First-principles data

* elementary step NH3* + Br* → NH2* + HBr* on C49-phase TiSi2(021) with Si termination (axis order a < c < b): optB88-vdW//rev-vdW-DF2 (remark: not checked against measurements) surface reaction energy ΔE, each adsorbate in its own cell 0.68 eV
* amorphous gallium zinc oxide with an atomic Ga:Zn ratio of 2:1, Zn atom (neighbours O at 1.93, 1.95, 1.99 and 2.01 Å; nearest metal Zn at 2.86 Å; 4.47 Å from the defect) at an O vacancy holding two H (charge +1; as two H on metals; the missing O was bonded to 2 Ga and 1 Zn; nearest metals Zn at 1.8 Å, Ga at 1.9 Å, Ga at 2.2 Å, Ga at 3.0 Å and Ga at 3.3 Å): LAK on r2SCAN geometries (remark: a learned potential made the glass; the structure isn't a minimum in HSE06; this form is never the stable one in HSE06) Ns↑ − Ns↓ in the atom's PAW sphere -0.001 electrons, np↑ − np↓ within the atomic PAW sphere 0.002 electrons, local d spin magnetization in the PAW sphere 0.012 electrons
* gas-phase reaction InCl2I → InClI + Cl: CCSD(T)//PBE0-D3(BJ) (remark: not checked against measurements) enthalpy of bond dissociation at 298 K 349.6 kJ/mol
* hexafluoroacetylacetone (enol) adsorbed on θ-TaN(0001), with a full layer of NH in the places of the next N, 1.12 intact molecules per nm²: r2SCAN+rVV10 (remark: an idealized termination) d_min(H···O) for N-H···O hydrogen bonds donated by the surface 2.29 Å, maximum adsorption-induced C–O bond length change 0.020 Å, maximum adsorption-induced C–F bond length change 0.013 Å, largest Δd(C-C) on adsorption -0.010 Å
* freestanding (0001)-oriented film of wurtzite ZnO (P63mc, 5 cation layers thick), bare, faces named by its polarization as cut: r2SCAN on r2SCAN+rVV10 geometries (remark: not checked against measurements; the film left that phase as it relaxed, and what it became depends on the search) slab energy in excess of the bulk crystal divided by the total area of both surfaces 1.495 J/m^2, energy relative to bulk wurtzite (P63mc) 337.5 meV per cation, ΔE_vac (P+ surface minus P− surface) -0.02 eV
* CH3CHCHC adsorbed on the Al/Ir termination of IrAl(110): r2SCAN+rVV10//rev-vdW-DF2 (remark: the same calculation in rev-vdW-DF2 missed its lab check) ΔE_form (ref. CH4(g) and H2(g)) 4.28 eV
* Mo-doped monoclinic HfO2 (P21/c) with 12.5% of cation sites doped and charge-compensating cation vacancies on 6.25% of cation sites, unstressed, disorder represented by a single Hf26Mo4O64 quasirandom cell: DFT (PBEsol) (remark: not checked against measurements) relative energy (polar Pca2_1 phase = 0) -58.6 meV per formula unit
* bare Au(111), ordered monolayer of the thiol C6HF5S (R-SH → RS* + ½ H2, R = pentafluorophenyl), 3.43 molecules per nm², 2 per cell: BEEF-vdW on rev-vdW-DF2 geometries (remark: this kind of calculation missed its lab check; without the metal adatoms that real thiolates bind; such changes were mostly too negative; without the herringbone reconstruction) ΔΦ 0.38 eV
* the reaction AlCpI2* → AlCpI* + I* on Al-terminated θ-CuAl2(001): r2SCAN+rVV10//rev-vdW-DF2 (remark: this method puts whole depositions too far uphill; an adsorbate has partly split) surface reaction energy ΔE, each adsorbate in its own cell -0.01 eV
* Ge(100)-(2×1), with one Br on each dimer atom, etch step (*Ge)2(*GeBr)GeBr + HBr(g) → (*Ge)(*GeBr)GeBr2 + *GeH (HBr breaking the Ge-Ge back bond), 1.28 nm² cell: HSE06-D3(BJ)//r2SCAN+rVV10 (remark: not checked against measurements) E_ads of the reactant (negative if bound) -0.23 eV, reaction energy from separated reactants to product 0.48 eV
* pristine RuAl (110) facet, Mo atom (in C5MoO5; bonded to 5 C and O, and to 2 Al of the surface) of reacted Mo(CO)6 (split into C5MoO5 (on Al and Ru) and CO (on Al and Ru)), θ = 1.00 nm⁻²: PBEsol ΔSCF on r2SCAN+rVV10 geometries (remark: not checked against measurements; other products may be lower; less sure for a transition metal in a compound) Mo 3d5/2 binding energy plus the adsorbate-free surface's work function minus the 3d5/2 binding energy of Mo bonded to 6 C in gaseous molybdenum hexacarbonyl -2.51 eV
* aqueous cleavage of the Si-O bond of Si(OCH3)2(CH2OC(O)(CH2CH2CH3))-OCH3 by OH⁻, associative attack at 1 molar etchant, with 3 more water molecules included explicitly: ωB97M-V/SMD//B3LYP-D4 (remark: this method missed its lab check) gas-phase electronic contribution to the activation free energy at 25 °C -51.9 kJ/mol, continuum solvation term of the activation Gibbs energy ΔG‡ at 25 °C 28.7 kJ/mol, ZPE part of the Gibbs barrier (25 °C) 15.3 kJ/mol, ΔH_therm contribution to ΔG‡(25 °C) -6.7 kJ/mol, −TΔS contribution to ΔG‡ at 25 °C 73.3 kJ/mol
* In-Ga-Zn oxide (amorphous, 2:1:1 metal atomic ratio), Ga atom (bonded to 4 O at 1.80 to 1.93 Å) (the lower in coupling of 2 such), quenched, defect-free, sample ID 5: HSE06 on r2SCAN geometries (remark: such values missed their lab check; a learned potential made the glass) ⁷¹Ga C_Q -19.1 MHz
* β-Si3N4(10-10) with 4.5 surface NH2 and 4.5 surface NH species per square nanometre, reaction N-H* + Hf(NMe2)4 → N-Hf(NMe2)3* + HNMe2 (first ligand exchange), periodic surface cell, 1.32 nm²: ωB97M-V//r2SCAN+rVV10 (remark: r2SCAN+rVV10 missed its lab check on barriers) transition-state energy relative to the adsorbed state 0.42 eV, ETS relative to separated reactants -0.87 eV, reverse reaction barrier relative to the adsorbed product state 0.86 eV, overall activation energy, largest rise from any state to a later one, with desorption included 0.80 eV
* Si dangling bond (backed by two O and one Ge) near the interface of SiO2 on Ge(001), 1.1 Å into the amorphous SiO2 from interface 2, total charge +1, reaction: Si-H + H in a bond of the channel → bare Si + H2: HSE06 hybrid DFT (remark: one path at one site in one model; the bonds that change differ from those named; more than one step, with one saddle converged; this method missed its lab check) energy barrier from the initial state to the transition state 1.91 eV, ETS − EFS 2.33 eV
* Si, Ga_Si–Ga_Si pair, charge -1, spin 1/2, about D3d symmetry, nucleus: Si with 4 Si at 2.35 to 2.36 Å, 5.87 Å from the atom with the most spin, mean of 6 alike: HSE06 hybrid DFT (remark: the isotropic part lacks core polarization) ²⁹Si A-tensor principal component of least magnitude -5.93 MHz, ²⁹Si principal hyperfine coupling constant (intermediate in magnitude) -6.20 MHz, silicon-29 hyperfine interaction along the principal axis of strongest coupling -10.8 MHz
* clean Pt(111), one impact of a neutral 6.8 eV Xe atom, incidence angle 45° from the surface normal, impact parameters 1.61 and 0.84 Å to two top-layer Pt atoms, slab at 0 K: r2SCAN molecular dynamics (remark: not checked against measurements; one trajectory, not a mean) kinetic energy of the scattered Xe 4.62 eV, scattered Xe energy normalized to its incident energy 67.9 %, Xe reflection angle (from the surface normal) 64 deg, lab-frame scattering angle of reflected Xe w.r.t. its incident direction 71 deg
* AbA BcB CaC AbA homostructure of 4 WSe2 monolayers, stacking order: bottom → top, anions: uppercase, doping: symmetric dual gate, carrier temperature: 300 K, geometry: fixed: rev-vdW-DF2 (remark: not checked against measurements; rough if the carriers fill a light pocket) μ − E_VBM at an areal hole density of 3×10¹³ cm⁻² -60 meV, μ − E_VBM at an areal hole density of 1×10¹³ cm⁻² -12 meV, μ − E_VBM at an areal hole density of 0.3×10¹³ cm⁻² 28 meV, EF relative to the CBM (ns = 0.3×10¹³ cm⁻²) -66 meV, EF relative to the CBM (ns = 1×10¹³ cm⁻²) -32 meV, EF relative to the CBM (ns = 3×10¹³ cm⁻²) 3 meV
* the gas-phase ion-pair formation e⁻ + SiMe2(OSiMe3) → SiMe(OSiMe3)⁺ + CH3⁻ + e⁻: ωB97M-V//ωB97X-D3(BJ) (remark: not checked against measurements) 0 K thermochemical threshold energy 9.69 eV
* the gas-phase reaction TiF4(AsH3) → TiF4 + AsH3: CCSD(T)//PBE0-D3(BJ) (remark: not checked against measurements) enthalpy of bond dissociation at 298 K 12.8 kJ/mol
* lone copper adatom at a B step on Cu(111) whose edge has aluminum in every second site: transition-state theory on RPBE with r2SCAN+rVV10's prefactor (remark: the same calculation in r2SCAN+rVV10 missed its lab check on barriers; the added element's arrangement is assumed) k_edge per path for hopping along the step foot (T = 25 °C) 6.4e+06 s⁻¹, k_edge per path for hopping along the step foot (T = 100 °C) 8.5e+07 s⁻¹, k_edge per path for hopping along the step foot (T = 250 °C) 1.6e+09 s⁻¹, k_edge per path for hopping along the step foot (T = 400 °C) 8.3e+09 s⁻¹
* neutral He atom interacting with a neutral Ba atom in vacuum, lowest-energy spin-unrestricted solution found: scalar-relativistic r2SCAN N↑ − N↓ at 3 Å separation 0.00, N↑ − N↓ at 3.25 Å separation 0.00, N↑ − N↓ at 3.5 Å separation 0.00, N↑ − N↓ at 4 Å separation 0.00
* H-containing amorphous SiOCN (11 at.% H, simulated as Si40O40N18C10H14), one H2O molecule, at rest in the lowest-energy site of one cell, centered 2.21 Å from the nearest atom of the pristine glass, shortest contact H–O 1.85 Å: r2SCAN+rVV10 (remark: the glass is a bond-switching model; for the intact gas, which may also react with the glass) highest harmonic frequency from the guest-only partial Hessian 3760 cm-1, 2nd highest guest harmonic frequency in the frozen-host approximation 3580 cm-1, 3rd highest harmonic normal-mode frequency of the gas species with the glass network fixed 1610 cm-1, harmonic vibrational frequency of the guest's 4th highest mode with the glass atoms frozen 590 cm-1, harmonic vibrational frequency of the guest's 5th highest mode with the glass atoms frozen 480 cm-1, harmonic vibrational frequency of the guest's 6th highest mode with the glass atoms frozen 440 cm-1
* clean (010) face of orthorhombic NiSi (Pnma, shortest axis b), Mo atom (in Cl4Mo; bonded to 4 Cl, and to Si of the surface) of reacted MoCl5 (split into Cl4Mo (on Ni and Si) and Cl (on Si)), θ = 0.89 nm⁻²: RPBE ΔSCF on r2SCAN+rVV10 geometries (remark: its lab check passed, but had no case like this; the thin slab distorts; the surface is metastable, as it has a lower form; its calibration, in a metal, may not carry over; other products may be lower; about the mean of a spin-split line; less sure for a transition metal in a compound) Mo 3d5/2 binding energy (referenced to the Fermi level, calibrated to one measured line) 227.89 eV